{"compound": "La3Pb7", "space_group": "#65", "system": "(100) surface, 9.5 Å thick film", "method": "PBE", "work function φ [eV]": 3.48}
{"compound": "WReS4", "space_group": "#8", "system": "two-dimensional crystal, 2-layer slab", "method": "optB88-vdW", "work function φ [eV]": 4.50}
{"compound": "ZrTiFe2H2", "space_group": "#38", "system": "(010) surface, 6.0 Å thick film", "method": "PBE", "work function φ [eV]": 3.49}
{"compound": "VNbC2", "space_group": "R-3m", "system": "(10-10) surface, 5.3 Å film", "method": "PBE", "work function φ [eV]": 4.16}
{"compound": "TiPdGe", "space_group": "#189", "system": "(10-10) surface, 7.6 Å thick film", "method": "optB88-vdW", "work function φ [eV]": 4.38}
{"compound": "NaMoO2", "space_group": "#166", "system": "(11-20) surface, 8.5 Å thick film", "method": "r2SCAN", "work function φ [eV]": 2.28}
{"compound": "Ni2TlS2", "space_group": "#139", "system": "(101) surface, 10.7 Å thick film", "method": "PBEsol", "work function φ [eV]": 4.88}
{"compound": "PdNb2S6", "system": "two-dimensional crystal", "method": "PBEsol", "remark": "doubtful", "work function φ [eV]": 5.67}
{"compound": "hcp yttrium", "system": "(10-11) surface, 8.2 Å thick film", "method": "PBEsol", "work function φ [eV]": 3.21, "expt.": "Y (hcp, P63/mmc): work function 3.1 eV (polycrystal)"}
{"compound": "HfWC", "space_group": "#156", "system": "(11-20) surface, 7.7 Å thick film", "method": "PBE", "work function φ [eV]": 3.50}
{"compound": "titanium(II) hydride (TiH2)", "system": "(111) slab, ≈8-Å-thick layer", "method": "PBE", "work function φ [eV]": 4.15}
{"compound": "TbLaTe6", "space_group": "#38", "system": "two-dimensional crystal, layer count 1", "method": "r2SCAN", "remark": "not the ground state; doubtful", "work function φ [eV]": 4.97}